DFT results

Compound, System, Functional, Remark, Isotropic ¹⁷⁷Hf hyperfine coupling a [MHz], Axial ¹⁷⁷Hf hyperfine coupling b (A∥ = a + 2b) [MHz]
m-HfO2, "tantalum-on-hafnium substitution neighboring a calcium-on-hafnium substitution, charge 0, spin 1/2, about C1 symmetry, nucleus: Hf with 7 O at 2.02 to 2.36 Å, 2.04 Å from the atom with the most spin", DD-PBE0 on HSE06 geometries, this charge is never the stable one; the isotropic part lacks core polarization, -25.5, -1.05